When Bi₂CuCs₅(112̄0) (#166) (film 16.1 angstroms in thickness) is calculated with PBEsol, the calculated smallest direct gap is 0.236 eV. When a neutral Y-on-Rh antisite (site 1 of 3) in Y6RuRh5 (Cmmm) (36-atom cell, from the pure elements) is calculated with r2SCAN+SOC (remark: doubtful: it includes the strain energy of another functional's geometry), the formation energy is 3.1 eV. When Cu₃SbTe₄ (#42) is calculated with SCAN+rVV10, the density of states within about 0.4 eV of the Fermi level is 0.351 states/eV per atom. We ran r2SCAN on rubidium hexafluororuthenate(V) (#166) and found that its calculated band gap is 2.0 eV.